crystal, symmetry, case, theory, remark, "lattice thermal conductivity along b at 300 K by the Boltzmann equation in HSE06, with one element's mass changed [W/(m K)]", "lattice thermal conductivity along c at 300 K by the Boltzmann equation in HSE06, with one element's mass changed [W/(m K)]"
Pt₂CuCaO₆, "Cmmm, no. 65", "temperature: 300, mass of: Ca, mass: 209.0", "Boltzmann equation in the hybrid HSE06, with Ca's mass set to 209", without scattering by spins, 23.63, 55.91
NiO, "Fm-3m, no. 225", "temperature: 300, mass of: O, mass: 4.0", "Boltzmann equation in the hybrid HSE06, with O's mass set to 4", without scattering by spins, 84.98, 84.98
PtCuO₂, "Pmna, no. 53", "temperature: 300, mass of: Pt, mass: 106.4", "Boltzmann equation in the hybrid HSE06, with Pt's mass set to 106.4", without scattering by spins, 61.81, 69.42
NiMgO₂, "R-3m, no. 166", "temperature: 300, mass of: Mg, mass: 58.7", "Boltzmann equation in the hybrid HSE06, with Mg's mass set to 58.7", without scattering by spins, 24.15, 24.96